DFT results

Crystal & Case & Functional & Remark & Hydrogen/deuterium rate ratio of the forward reaction at 125 °C & Hydrogen/deuterium rate ratio of the forward reaction at 400 °C \\
\hline
V_O defect in the interface region of a-SiO$_{2}$ on a-InGaZnO$_{4}$ & 1.2 Å into the amorphous InGaZnO4 from interface 2, total charge +2, reaction: H in the O vacancy + H on a nearby anion → the vacancy + H2 & r2SCAN + harmonic transition-state theory & one path at one site in one model; the bonds that change differ from those named; may include a change elsewhere in the stack; the reactants have a lower arrangement; only H's modes are counted; no tunnelling; not checked against measurements & 2.0 & 1.6 \\
near-interface Si dangling bond with three C neighbours in SiO$_{2}$ on the polar 4H-SiC surfaces & 0.8 Å into the 4H-SiC from interface 1, the Si face, (0001), of 4H-SiC against SiO2, total charge 0, reaction: Si-H → bare Si + H in a nearby bond & r2SCAN + harmonic transition-state theory & one path at one site in one model; the bonds that change differ from those named; the reactants have a lower arrangement; a lower spin state wasn't relaxed; only H's modes are counted, with one too many at the saddle; no tunnelling; the same calculation in HSE06 missed its lab check & 1.3 & 1.2 \\